DFT results

When a Si atom (bonded to 3 Cl and Si, and to O of the surface) of intact adsorbed Si2Cl6 on pristine monoclinic ZrO2(-111) (coverage 0.75 per nm²) is calculated with r2SCAN ΔSCF on r2SCAN+rVV10 geometries (remark: not checked against measurements; at best metastable, as a reacted form is lower), the Si 2p3/2 binding energy shift relative to Si bonded to 3 Cl and Si in gas-phase Si2Cl6 is -1.63 eV, the Si 2p3/2 chemical shift in the initial-state approximation, referenced to silicon bonded to 3 Cl and one Si in the free Si2Cl6 molecule is -0.38 eV and the Si 2p3/2 final-state shift vs. Si with 3 Cl and one Si as nearest neighbors in Si2Cl6 vapor is -1.25 eV.
We ran r2SCAN ΔSCF on r2SCAN+rVV10 geometries on a Si atom (in C5H14OSbSiTe; bonded to 3 C and Te) of the adsorbed product of the step O-Sb(OEt)2* + Te(SiMe3)2 → O-Sb(OEt)(Te(SiMe3))* + SiMe3(OEt) (earlier: Sb(OEt)3 binds at O-H and loses OEt as EtOH) on α-cristobalite SiO2(101) surface with 4.9 single silanol groups per nm² (coverage 0.61 per nm²) (remark: not checked against measurements; the product may have lower forms; less sure, as electrons probably drifted into a level that the hole pulls down) and found that its core-level Si 2p3/2 binding-energy shift (relative to Si bonded to 3 C and Te in gaseous Te(SiMe3)2) is 0.07 eV and its final-state (screening) part of the Si 2p3/2 shift (relative to Si bonded to 3 C and Te in gaseous Te(SiMe3)2) is -0.53 eV.
We ran r2SCAN ΔSCF on r2SCAN+rVV10 geometries on a Si atom (bonded to 2 H and 2 N, and to N of the surface) of intact adsorbed SiH2(NEt2)2 on bare cubic TaN(100), distorted (coverage 0.65 per nm²) (remark: not checked against measurements; the thin slab distorts; the surface is metastable, as it has a lower form; the slab is probably too thin, so it may be 0.4 eV off) and found that its core-level Si 2p3/2 binding-energy shift (relative to Si bonded to 2 H and 2 N in gaseous SiH2(NEt2)2, after adding the adsorbate-free surface's work function) is -0.60 eV, its initial-state part of the Si 2p3/2 shift (relative to Si bonded to 2 H and 2 N in gaseous SiH2(NEt2)2, after adding the adsorbate-free surface's work function) is 1.97 eV and its final-state (screening) part of the Si 2p3/2 shift (relative to Si bonded to 2 H and 2 N in gaseous SiH2(NEt2)2, after adding the adsorbate-free surface's work function) is -2.57 eV.
We ran HSE06 ΔSCF on r2SCAN+rVV10 geometries on a Si atom (in Cl3Si; bonded to 3 Cl, and to As of the surface) of reacted SiCl4 (split into Cl3Si (on As) and Cl (on Ga)) on clean In0.5Ga0.5As(110) (coverage 0.69 per nm²) (remark: not checked against measurements; the alloy is an ordered stand-in; other products may be lower) and found that its XPS chemical shift of Si 2p3/2 vs. Si bonded to 4 Cl in SiCl4(g) is -2.51 eV.
We ran HSE06 ΔSCF on r2SCAN+rVV10 geometries on a Si atom (in Cl2HSi; bonded to H and 2 Cl, and to O of the surface) of reacted SiHCl3 (split into Cl2HSi (on O) and Cl (on Zn)) on fluorinated wurtzite ZnO(10-10) with 11.9 F per nm² (coverage 0.75 per nm²) (remark: not checked against measurements; the surface is metastable, as it has a lower form; other products may be lower) and found that its Si 2p3/2 CLS (ref. Si bonded to H and 3 Cl in SiHCl3 gas) is 0.10 eV.
We ran r2SCAN ΔSCF on r2SCAN+rVV10 geometries on a Si atom (in C6H18N3Si; bonded to H and 3 N, and to N of the surface) of reacted SiH(NMe2)3 (split into C6H18N3Si (on N and Si) and H (on N)) on adsorbate-free β-Si3N4(0001) (coverage 0.67 per nm²) (remark: not checked against measurements; the surface is metastable, as it has a lower form; other products may be lower) and found that its Si 2p3/2 core-level shift relative to Si bonded to H and 3 N in gas-phase SiH(NMe2)3 is 1.25 eV, its initial-state part of the Si 2p3/2 shift (relative to Si bonded to H and 3 N in gaseous SiH(NMe2)3) is 2.66 eV and its final-state (screening) part of the Si 2p3/2 shift (relative to Si bonded to H and 3 N in gaseous SiH(NMe2)3) is -1.41 eV.
When a Si atom (bonded to F and 3 C) of intact adsorbed SiMe3F on a-HfO2 with OH coverage of 6.7 nm⁻² (coverage 0.84 per nm²) is calculated with r2SCAN ΔSCF on r2SCAN+rVV10 geometries (remark: not checked against measurements; one small patch, and a learned potential made the glass), the core-level Si 2p3/2 binding-energy shift (relative to Si bonded to F and 3 C in gaseous SiMe3F) is -0.45 eV, the initial-state part of the Si 2p3/2 shift (relative to Si bonded to F and 3 C in gaseous SiMe3F) is 0.63 eV and the final-state (screening) part of the Si 2p3/2 shift (relative to Si bonded to F and 3 C in gaseous SiMe3F) is -1.08 eV.
When a Si atom (in SiH3; bonded to 3 H, and to O of the surface) of the adsorbed product of the step SiH3(NiPr2) → SiH3* + NiPr2* on clean rutile TiO2(110) (coverage 0.87 per nm²) is calculated with r2SCAN ΔSCF on r2SCAN+rVV10 geometries (remark: not checked against measurements; the product may have lower forms), the Si 2p3/2 binding energy shift relative to Si bonded to 3 H and N in gas-phase SiH3(NiPr2) is 0.69 eV, the ΔEi of the Si 2p3/2 level w.r.t. Si bonded to 3 H and N in gaseous SiH3(NiPr2) is 2.00 eV and the ΔEFS(Si 2p3/2) vs. Si(3 H, N) in SiH3(NiPr2)(g) is -1.31 eV.
When a Si atom (bonded to 2 H and 2 C) of gaseous dimethylsilane (SiH2Me2) (isolated molecule) is calculated with all-electron r2SCAN ΔSCF on r2SCAN+rVV10 geometries, the XPS chemical shift of Si 2p3/2 vs. Si bonded to 4 H in SiH4(g) is -0.85 eV.
When a Si atom (bonded to 2 H, and to 2 Ni and Si of the surface) of intact adsorbed SiH2 on clean (010)-oriented NiSi surface (Pnma convention, b shorter than a and c) (coverage 0.89 per nm²) is calculated with PBEsol ΔSCF on r2SCAN+rVV10 geometries (remark: not checked against measurements; the thin slab distorts; the surface is metastable, as it has a lower form; at best metastable, as a reacted form is lower; a bond of the surface opens), the Si 2p3/2 BE shift from Si with 2 bonded H neighbors in SiH2 vapor (WF of the adsorbate-free surface added) is -4.26 eV.
We ran RPBE ΔSCF on r2SCAN+rVV10 geometries on a Si atom (in Cl3Si; bonded to 3 Cl, and to Ti of the surface) of the adsorbed product of the step SiCl3* → SiCl2* + Cl* (earlier: Si2Cl6 dissociates at its bond to SiCl3; SiCl3 = trichlorosilyl) on clean TiN(100) (coverage 0.86 per nm²) (remark: not checked against measurements; the program warned about the relaxation's electronic state; the product may have lower forms) and found that its Si 2p3/2 CLS (reference: Si bonded to 3 Cl and Si in Si2Cl6 gas, adsorbate-free surface WF added) is -4.56 eV.
When a Si atom (in C3H9Si; bonded to 3 C, and to 3 Ru of the surface) of the adsorbed product of the step SiMe3(NMe2) → SiMe3* + NMe2* on bare (0001)-oriented ruthenium surface (coverage 0.99 per nm²) is calculated with RPBE ΔSCF on r2SCAN+rVV10 geometries (remark: not checked against measurements; the product may have lower forms), the core-level Si 2p3/2 binding-energy shift (relative to Si bonded to N and 3 C in gaseous SiMe3(NMe2), after adding the adsorbate-free surface's work function) is -1.16 eV.
We ran r2SCAN ΔSCF on r2SCAN+rVV10 geometries on a Si atom (in Cl2HSi; bonded to H and 2 Cl, and to Al of the surface) of reacted SiHCl3 (split into Cl2HSi (on Al) and Cl (on Al)) on bare (111)-oriented aluminum surface (coverage 0.91 per nm²) (remark: not checked against measurements; other products may be lower) and found that its vacuum-referenced Si 2p3/2 BE shift (WF of the adsorbate-free surface added) from Si coordinated to H and 3 Cl in SiHCl3 vapor is -4.42 eV, its initial-state part of the Si 2p3/2 shift (relative to Si bonded to H and 3 Cl in gaseous SiHCl3, after adding the adsorbate-free surface's work function) is -1.57 eV and its final-state (screening) part of the Si 2p3/2 shift (relative to Si bonded to H and 3 Cl in gaseous SiHCl3, after adding the adsorbate-free surface's work function) is -2.85 eV.